compound, space group, case, functional, remark, result
Ba2SnSb3, Pnma, (100) surface, r2SCAN+rVV10, -, surface energy 0.44 J/m²
Li2SiF6, P321, -, r2SCAN+rVV10, -, calculated band gap 9.62 eV
Hf2MoC3, P-3m1, interstitial S, r2SCAN, -, change of the cell's net moment with one S atom added 0.00 μB
ordered Ge0.125Si0.875, P-43m, -, "the study of doping limits (r2SCAN+rVV10, against HSE06's band edges)", -, n-type doping limit below the conduction-band bottom -1.33 eV; p-type doping limit above the valence-band top -1.44 eV
Y4CoGa12, Im-3m, carbon interstitial defect, r2SCAN, -, binding energy of one added C atom -2.31 eV; volume that one added C atom takes up 12.1 Å³; change of the cell's net moment with one C atom added 0.00 μB
Sr3WO6, P2_1/c, -, HSE06, -, calculated least direct gap 4.77 eV; calculated band gap with spin-orbit coupling 4.52 eV
Mg4Ga8Sn3SiN16, I-4m2, (001) face, r2SCAN, may be polar, surface energy 2.28 J/m²
ZrTi3N, Pm-3m, -, r2SCAN, -, net moment 0.00 μB per atom
Ta3Fe8Ga, P3m1, (10-11) face, r2SCAN, -, surface energy 2.61 J/m²
Ba2PdGa, R3m, -, rev-vdW-DF2, -, volume 37.1 Å³ per atom
TiAuAl, P6_3/mmc, (10-12) face, r2SCAN+rVV10, -, work function 4.32 eV
Ca5Sb2Te2, Cmce, neutral calcium vacancy, r2SCAN, -, change of the net moment by a vacancy 0.00 μB
CdZn15Si8O40, P1, -, r2SCAN, -, bulk modulus 98 GPa
BiSiTe3, P-31m, -, r2SCAN+D4, -, shear modulus 12 GPa; Young's modulus 29 GPa
SnSe2, Fdd2, -, r2SCAN+rVV10, -, bulk modulus 16 GPa
ScTeSe, Cmcm, -, HSE06, -, calculated band gap 0.00 eV
Nb3Ir5, Amm2, -, r2SCAN, -, bulk modulus 293 GPa
Cu2PS4, I-42m, (101) face, the study of adsorption in HSE06 (starting from r2SCAN's structures), -, adsorption energy of H by HSE06 -0.72 eV; adsorption energy of S by HSE06 0.84 eV; adsorption energy of H less that of S by HSE06 -1.55 eV
YNbSi, P4/nmm, -, r2SCAN, -, calculated band gap 0.00 eV
CaLaFeMoO6, Pc, -, r2SCANh, -, net moment 0.30 μB per atom
ZnIn2TeS3, Pm, -, HSE06, -, calculated band gap 0.36 eV
GaTeI, Pnma, (010) face, r2SCAN+rVV10, -, surface energy 0.13 J/m²
N-Nb2O5, -, beryllium interstitial defect, "the study of a defect (r2SCAN, against HSE06's band edges)", -, "defect's formation energy in mid-gap, under the growth that favours it -3.00 eV; interstitial's formation energy in mid-gap, from its element -5.95 eV"
olivine-type Ca2SiS4, -, -, a fit to the RPA's screening (on r2SCAN's bands), -, inverse range of the screening 1.24 Å⁻¹